Simulation summary

crystal  symmetry  case  functional  remark  electron band mass [mₑ]  measured
NaAgBr2  P4/mmm, tetragonal  -  AM05  -  0.22  -
InAlN2  P3m1  -  PBE+D3  -  0.14  -
rock-salt CaS  Fm-3m  +1% uniaxial strain along [001]  PBEsol+D3  doubtful  0.38  -
Li8SeO3  Pm-3m, cubic  -  GGA-PBE  -  0.56  -
zinc-blende CdTe  F-43m, cubic  -  r²SCAN  -  0.09  electron mass 0.093 m_e (cubic)
defect chalcopyrite ZnGa2Te4  I-4, tetragonal  -  GGA-PBE  -  0.11  -
K2CdCl4  I4/mmm, tetragonal  -  r²SCAN  -  0.51  -
Si2N2O  Cmc21  at 12 GPa  r²SCAN  -  0.45  -
Li3As  Fm-3m, cubic  -  GGA-PBEsol  -  0.41  -
T2-MgAl2C2  -  -  r²SCAN  -  0.35  -
Al3PAs2  P3m1, trigonal  -  GGA-PBEsol  -  0.31  -
HgBeS2  R3m  -  GLLB-SC  -  0.19  -